reduced-density amorphous InGaZnO4 (ρ = 5.53 g cm⁻³), O atom (neighbours Zn at 1.95 Å (which has 4 O), Zn at 1.99 Å (5 O), In at 2.04 Å (5 O); 4.35 Å from the defect) at an O vacancy (charge +1; the missing O was bonded to 3 In and 1 Ga; nearest metals Ga at 2.2 Å, In at 2.3 Å, In at 2.4 Å, In at 2.8 Å and In at 3.0 Å) by HSE06 on r²SCAN geometries (remark: not checked against measurements; a learned potential made the glass; this form is never the stable one in HSE06) -> one-third of the trace of the ¹⁷O hyperfine tensor -30.3 MHz, smallest-magnitude principal value of the ¹⁷O hyperfine tensor -14.2 MHz, ¹⁷O hyperfine coupling Ayy (intermediate-magnitude principal value) -15.4 MHz, ¹⁷O hyperfine tensor eigenvalue of greatest magnitude -61.3 MHz